DFT results

Task: estimate the HSE06 ΔSCF on r2SCAN+rVV10 geometries result for a surface Zr atom (bonded to 6 O, and to F of the adsorbate; 1.5 Å below the adsorbate-free surface's top heavy atom) beside reacted XeF2 (split into Xe (with no bond to the surface) and 2 × F (on Zr)) on ZrO2(-111) (monoclinic, hydroxylated, bridging OH at 4.5 nm⁻²) (adsorbed at a surface density of 0.75 × 10¹⁴ per cm²) (remark: its lab check passed, but had no case like this; other products may be lower; less sure for a transition metal in a compound).
Answer: XPS chemical shift of Zr 3d5/2 from the substrate component -0.13 eV